Computed values

compound, symmetry, case, method, remark, result
"hydroxyl-terminated monoclinic HfO2 (-111) (terminal OH: 2.3 nm⁻², bridging OH: 2.3 nm⁻², H2O: 2.3 nm⁻²)", -, "O atom (in C9H21O3Ti; bonded to C and Ti; one of 2 alike) of the adsorbed product of the step O-H* + Ti(OiPr)4 → O-Ti(OiPr)3* + iPrOH, 0.76 nm⁻² coverage", HSE06 ΔSCF on r2SCAN+rVV10 geometries, "its lab check passed, but had no case like this; the product may have lower forms", "core-level O 1s binding energy (from the vacuum level of the adsorbate-free surface, calibrated to one measured line) 535.75 eV; core-level O 1s binding-energy shift (relative to the substrate's own line) 1.03 eV"
hydroxylated (101) face of α-cristobalite SiO2 with 4.9 OH nm⁻² present as single silanols, -, "band of the O-H stretch of hydrogen-bonded OH bonded to Si (the lower in wavenumber of 2 such; one mode per cell) at the reacting site after the step Hf-O-H* + ZnEt2 → Hf-O-ZnEt* + C2H6 (earlier: HfCl4 binds at O-H and loses Cl as HCl, then H2O replaces the grafted group's Cl with OH, releasing HCl (three times)), cell area 1.6 nm²", rev-vdW-DF2, such values missed their lab check in r2SCAN+rVV10; the product may have lower forms, harmonic wavenumber 2890 cm-1
"thermal ALD of TiSi on Si-terminated TiSi(210) (axes b < c < a) from Ti(N(CH3)2)3Cp, then Si2Cl6, then H2", -, "doses: 10 Pa for 2 s then 100 Pa for 10 s then 100 Pa for 10 s, with 5 s purges", a mean-field microkinetic model on RPBE//rev-vdW-DF2 (worse than guessing on published processes), "this model missed its lab check; the model has no sink for the precursor's carbon, so any that stays limits growth; some by-products' volatility is assumed; no growth of TiSi; that may be false, as this functional puts deposition too far uphill", net Si growth per cycle (100 °C) 0.00 atoms/nm²; net Ti growth per cycle (100 °C) 0.00 atoms/nm²; net Si growth per cycle (200 °C) 0.00 atoms/nm²; net Ti growth per cycle (200 °C) 0.00 atoms/nm²; net Si growth per cycle (300 °C) 0.00 atoms/nm²; net Ti growth per cycle (300 °C) 0.00 atoms/nm²
mono-H-terminated Si(100)-(2×1) (one H bonded to each dimer atom), -, "etch step Cl2(g) → Cl (held as an anion, near the surface but with no covalent bond to it) + Cl (on its neighbour Si), with the surface's Si-Si parted (the first reaction of Cl2 near the Si-Si back bond of (*Si)2(*SiH)SiCl), 1.18 nm² surface cell", transition-state theory on RPBE//r2SCAN+rVV10, r2SCAN+rVV10 missed its lab check on barriers; a lower path may exist; a structure isn't fully relaxed; another bond may react more easily, "log10 of the rate of crossing the barrier in s⁻¹ (from the gas at 1 Torr, per free site, 25 °C) -13.6; log10 of the rate of crossing the barrier in s⁻¹ (from the gas at 1 Torr, per free site, 250 °C) -6.6; log10 of the rate of crossing the barrier in s⁻¹ (from the gas at 1 Torr, per free site, 600 °C) -2.7"
thermal ALD of WSi2 on the Si-terminated (112) face of WSi2 in its tetragonal structure (WO2Cl2 pulse then SiH3CH3 pulse), -, "doses: 10 Pa for 2 s then 100 Pa for 10 s, with 5 s purges", a mean-field microkinetic model on rev-vdW-DF2 (worse than guessing on published processes), "this model missed its lab check; some by-products' volatility is assumed; saturation is unsure, as dense layers rebuild the surface; no growth of WSi2, with solid SiO2 favoured; that may be false, as this functional puts deposition too far uphill", net Si growth per cycle (100 °C) 0.00 atoms/nm²; net W growth per cycle (100 °C) 0.0065 atoms/nm²
4H-SiC, -, "pair made of vanadium replacing Si and B replacing Si, 4H polytype, charge -1, spin 1/2, on the hexagonal site of Si and the quasi-cubic site of Si, about C1 symmetry, nucleus: Si with 4 C at 1.88 to 1.90 Å, 3.01 Å from the atom with the most spin", PBEsol on HSE06 geometries, the isotropic part lacks core polarization, isotropic ²⁹Si hyperfine coupling a -27.7 MHz; axial ²⁹Si hyperfine coupling b (A∥ = a + 2b) -0.98 MHz
gas-phase dissociative electron attachment e⁻ + Sb(NEtMe)2(OH) → Sb(NEtMe)2 + OH⁻, -, -, B2GP-PLYP-D3(BJ)//ωB97X-D3(BJ), not checked against measurements, thermochemical threshold energy at 0 K 1.91 eV
hafnon (HfSiO4), -, "(Vac_{O}–Vac_{O}) defect complex, charge +2, atom: O with 1 Si at 1.66 Å and 2 Hf at 2.09 to 2.27 Å, 2.4 Å from the defect", PBEsol ΔSCF on r2SCAN geometries, such values missed their lab check, core-level O 1s binding-energy shift (relative to the perfect crystal) 0.89 eV
diamond-cubic Ge, "Fd-3m, #227", "Nb_{Ge}, at the measured lattice, charge -1, spin 1, about Td symmetry, nucleus: Ge with 3 Ge at 2.44 Å and 1 Nb at 2.53 Å, 2.53 Å from the atom with the most spin, mean of 4 alike", DD-PBE0 on HSE06 geometries, -, net spin on the atom (in its Voronoi cell) 0.041 electrons
INT3 species formed when aqueous HF cleaves the Si-N bond of the SiCN cluster model SiF3-N(CH3)2, -, "3 further explicit waters, etchant at 1 mol/L, associative path; at this point: adduct", B3LYP-D4/C-PCM, -, Si-N distance (bond to the leaving group) 1.979 Å; Si-O distance (new bond) 1.883 Å; angle between the new bond and the bond to the leaving group 85 degrees
gas-phase adduct of MoCl4 with PH3 preceding protonolysis to Mo(PH2)Cl3 and HCl, -, spin triplet, ωB97X-D3(BJ), -, Mo-Cl distance (bond that the reaction breaks) 2.26 Å; Mo-Cl Mayer bond order (bond that the reaction breaks) 1.04; H-P distance (bond that the reaction breaks) 1.41 Å; H-P Mayer bond order (bond that the reaction breaks) 0.95; Mo-P distance (bond that the reaction forms) 2.53 Å; Mo-P Mayer bond order (bond that the reaction forms) 0.62
wurtzite AlN, P63mc, "Si on Al's site next to a vacancy of N, charge -3, spin 1/2, about Cs symmetry", HSE06, -, net spin on all the Al atoms 0.26 electrons; net spin on all the N atoms 0.34 electrons; net spin on all the Si atoms 0.40 electrons
a-InZnO (In:Zn = 1:3), -, "In atom (bonded to 5 O; 2.56 Å from the defect) at interstitial H (charge +1; as a hydroxyl; nearest metals Zn at 2.4 Å, Zn at 2.5 Å, In at 2.6 Å, In at 2.7 Å and In at 2.7 Å)", LAK on r2SCAN geometries, "such values missed their lab check, which had only other elements; a learned potential made the glass; the sign means little, as η is near 1", quadrupole coupling C_Q of ¹¹⁵In 243 MHz
a-SiO2/a-InGaZnO4 stack, -, In atom (bonded to 5 O at 2.08 to 2.20 Å; 3.4 Å from the defect's centre; 6.4 Å into the amorphous InGaZnO4 from the other interface) at an O vacancy with added 2 H (charge +4; 6.0 Å into the amorphous InGaZnO4 from the interface) in a stack, r2SCAN ΔSCF on HSE06 geometries, atoms' shifts narrowly missed their lab check; one small model of the interface; includes a wider rearrangement of the stack; an unsure alignment; the passivant doesn't stay bonded at the defect, core-level In 3d binding-energy shift (relative to the mean line inside the amorphous InGaZnO4 without the defect) 0.92 eV
gas-phase dissociation Nb(tBu)Cl4 → Nb(tBu)Cl3 + Cl, -, -, ωB97M-V//ωB97X-D3(BJ), not checked against measurements, bond dissociation energy at 0 K 2.78 eV
baddeleyite (ZrO2), -, "(Nb_{Zr}–Ca_{Zr}) defect complex, charge -1, atom: O with 1 Nb at 1.85 Å, 1 Zr at 2.19 Å and 1 Ca at 2.28 Å, 1.9 Å from the defect", r2SCAN ΔSCF, such values missed their lab check, core-level O 1s binding-energy shift (relative to the same site in the perfect crystal) -0.07 eV; core-level O 1s binding-energy shift (relative to the mean over O's sites in the perfect crystal) -0.29 eV; initial-state part of the O 1s shift (relative to the same site in the perfect crystal) 0.11 eV; final-state (screening) part of the O 1s shift (relative to the same site in the perfect crystal) -0.18 eV